Computed values

TaRh3 [P63/mmc] by r2SCAN+SOC -> formation energy -0.62 eV per atom
MnCu2O5 [#12], neutral copper-on-manganese antisite defect (CuMn), 32-atom supercell, elemental reference states by r2SCAN+rVV10 (remark: doubtful: it includes the strain energy of another functional's geometry) -> formation energy 6.01 eV